Simulation summary

Crystal & Symmetry & Case & Functional & Remark & Result \\
\hline
wurtzite GaN & P63mc & Zn on Ga's site next to a vacancy of Ga, net spin 1 μB at charge +1 and 0 μB at charge 0 & DD-r²SCAN & the same atoms are lower as another defect & (+1/0) defect level above the top of the valence band 1.40 eV; donor ionization energy (+1/0) 2.29 eV \\
bixbyite In2O3 & Ia-3 & Ir on In's site, on the In site with 6 O neighbours at a mean 2.18 Å, net spin 1 μB at charge +1 and 0 μB at charge 0 & DFT-r2SCAN & this method missed its lab check & (+1/0) defect level above the top of the valence band 1.56 eV; donor ionization energy (+1/0) 0.11 eV \\
HZO & P2₁, monoclinic & point defect Er_Zr, chemically ordered alloy & DFT-HSE06 & the host's gap may be too narrow; not checked against measurements; 4f levels left out & (+1/-1) defect level above the top of the valence band 0.88 eV; (+1/-1) defect level below the bottom of the conduction band 4.86 eV \\
α-aluminium oxide & R3̄c, rhombohedral & point defect Feᵢ, total magnetic moment 1 μB for q = +3 and 0 μB for q = +2 & DFT-r2SCAN & the spin is unsure; a lower electronic state was found; this method missed its lab check & (+3/+2) defect level above the top of the valence band 1.36 eV; (+3/+2) defect level below the bottom of the conduction band 5.79 eV \\
rutile titania & P4₂/mnm, tetragonal & point defect Ni_Ti, total magnetic moment 2 μB for q = +2 and 1 μB for q = +1 & HISS & the same atoms are lower as another defect; the spin is unsure; one charge is never the lowest (negative U); depends on the cell's size; the host itself traps this carrier about as well; this method missed its lab check & (+2/+1) defect level above the top of the valence band 0.93 eV; (+2/+1) defect level below the bottom of the conduction band 3.22 eV \\
isolated manganese adatom on an unsupported 2H-MoS₂ monolayer & - & - & dielectric-dependent range-separated hybrid r²SCAN & such values missed their lab check & (+1/0) defect level above the top of the valence band 1.94 eV; donor ionization energy (+1/0) 0.82 eV; absolute (+1/0) transition level (vacuum level = 0) -4.72 eV \\
cubic cadmium telluride & - & point defect Moᵢ & DFT-HSE06 & a lower state may be missing; spin-orbit coupling matters here, and is left out; less sure for a partly filled d or f shell; a charge may not be stable; this method missed its lab check & (+3/+2) defect level above the top of the valence band 0.06 eV; (+3/+2) defect level below the bottom of the conduction band 1.51 eV \\
paratellurite (tellurium dioxide) & - & point defect Auᵢ & r²SCAN with HSE06 band edges & a lower state may be missing; spin-orbit coupling matters here, and is left out; less sure for a partly filled d or f shell; the carriers may be the host's own; the host's gap may be too narrow & (+1/-1) defect level above the top of the valence band 2.50 eV; (+1/-1) defect level below the bottom of the conduction band 1.67 eV \\
rutile stannic oxide & P4₂/mnm, tetragonal & vanadium-on-Sn substitution, total magnetic moment 1 μB for q = 0 and 2 μB for q = -1 & DD-r²SCAN & - & acceptor ionization energy (0/-1) 3.00 eV; (0/-1) defect level below the bottom of the conduction band 0.99 eV \\
orthorhombic antimony(III) selenide & - & point defect Mgᵢ & DFT-HSE06 & a lower state may be missing; the guest may have taken a host atom's site; this method missed its lab check & (+2/0) defect level above the top of the valence band 1.05 eV; (+2/0) defect level below the bottom of the conduction band 0.39 eV \\
hexagonal lanthanum(III) oxide & P3̄m1, trigonal & point defect Ti_La, total magnetic moment 0 μB for q = -1 and 1 μB for q = -2 & DD-r²SCAN & the spin is unsure; a lower electronic state was found & (-1/-2) defect level above the top of the valence band 5.29 eV; (-1/-2) defect level below the bottom of the conduction band 0.74 eV \\
β-Ga2O3 & C2/m & S on O's site next to a vacancy of O, in its lowest form at each charge & DFT-r2SCAN & the pair may not be bound; its two charges lie on unlike sites or axes; not checked against measurements & (+4/+2) defect level above the top of the valence band 0.22 eV; rate of change with pressure of E_T − E_V for the (+4/+2) level 1 meV/GPa; pressure derivative of the (+4/+2) level depth below the conduction-band minimum 44 meV/GPa \\